DFT results

With MACE-MPA-0+D3(BJ) (machine-learned potential), we obtain for a V_{Sr}⁰ center (site 1 of 2) in strontium lanthanum indium telluride Sr2LaInTe4 in P2/m, No. 10 (32-atom cell, from the pure elements) an energy of formation of 3.50 eV.
With mBEEF, we obtain for the (100) surface of Pd4Au4Ag in I4/mmm (16.9 Å film) a calculated bandgap of 0.00 eV.
With DFT-PBEsol, we obtain for Pd9SnPb2 intermetallic in P-3m1, No. 164 a calculated bandgap of 0.00 eV.
Calculations on a (101) slab of Mn2Pd3 intermetallic in I4/mmm, No. 139 (9.0 Å film) with DFT-PBEsol (remark: not the ground state) yield a surface formation energy of 1.92 J/m².
Calculations on F substituting for B in Cr2B in I4/mcm (1 in 8) with DFT (LDA) (remark: doubtful: it includes the strain energy of another functional's geometry) yield a ΔE_sub of 3.16 eV.
With DFT-r2SCAN, we obtain for a Mo_{Nb} center in NbIr2Rh intermetallic in P4/mmm, No. 123 (1 in 8) a D(E) averaged from about 0.4 eV below to about 0.4 eV above E_F of 0.441 states/eV per atom.
With PET-MAD-S 1.6 (machine-learned potential), we obtain for a (001) slab of zirconium iridium silicide ZrIr2Si in Cmcm, No. 63 (6.9 Å film) a surface formation energy of 2.94 J/m².
Calculations on Mg3Y3RhAgAu in P-6, No. 174 with PBEsol+DMFT yield a largest long-lived d-shell local moment in the paramagnetic state of 0.000 μB, a maximum equal-time d-shell moment of 1.138 μB and a mass enhancement factor of 1.006.